Calculated properties

Cr4SO3Br4, sheet
functional: DFT (LDA)
remark: doubtful
ionization potential (IP): 5.33 eV

InGaAlAs3(100) surface [Imm2, no. 44], 6.2 Å film
functional: HSE06@PBE
electron affinity χ: 4.61 eV

Cu2FI [P3m1, no. 156]
functional: DFT-PBEsol
maximum zone-centre vibrational frequency of the computational cell: 379.9 cm-1

Ge13Si3 [Cm, no. 8], V_Ge[0] defect (site 12 of 13), 32-atom cell, Ge-rich
functional: DFT-r2SCAN
remark: doubtful: it includes the strain energy of another functional's geometry
formation enthalpy: 2.93 eV

Sc2AlIn3N6 [C2/m, no. 12]
functional: PET-MAD-S 1.6 (machine-learned potential)
remark: without LO-TO splitting
highest-frequency Γ mode without LO–TO splitting: 642 cm-1

CuIn2O4 [I41/amd, no. 141], Li_i[0] defect, 28-atom cell
functional: DFT-PBEsol
remark: doubtful
DOS near EF (about ±0.4 eV): 0.450 states/eV per atom
electron spin polarization in an energy window around EF: -65.22 %
total spin magnetic moment of the cell: 3 μ_B

niobium (Nb) [Im-3m, no. 229], (001) facet, 11.4 Å film
functional: DFT-PBEsol
calculated E_gap: 0.00 eV
experiment: bulk Nb (Im-3m): band gap 0 eV (a metal, no gap)

2H-WTe2 [P63/mmc], sheet, 1 layer
functional: DFT-HSE06
ionization potential (IP): 5.02 eV

VWN2 [Imm2, no. 44], Nb_V defect, 1 in 8
functional: r²SCAN+rVV10
DOS near EF (about ±0.4 eV): 0.481 states/eV per atom

NbW2 [I4/mmm, no. 139]
functional: vdW-DF2
DOS near EF (about ±0.4 eV): 0.451 states/eV per atom

K4HfZrF12 [C2, no. 5]
functional: SevenNet-l3i5 (machine-learned potential)
transverse elastic wave velocity in the polycrystal: 2.073 km/s
θD from elastic constants: 279.3 K

Pt2Rh(0001) surface [P-3m1, no. 164], 20.4 Å film
functional: DFT-PBEsol
remark: doubtful: it includes the strain energy of another functional's geometry
specific surface energy: 1.76 J m⁻²